DFT results

[TASK] SnH3BrClF [Pnma] (remark: doubtful): conduction-band effective mass = 3.97 m_0
[MACE-MPA-0 (machine-learned potential)] AlCeNiSn₃ [No. 63]: lowest ω_opt(Γ) (< 0 if imaginary) = 49.20 cm⁻¹
[vdW-DF] Co₂HfSi₂ [No. 139], +3% uniaxial strain along [110], other dimensions held: density of states within about 0.2 eV of the Fermi energy = 0.596 states/eV per atom
[r2SCAN] CsGaTe2 [Ama2]: computed direct gap E_g,dir = 1.789 eV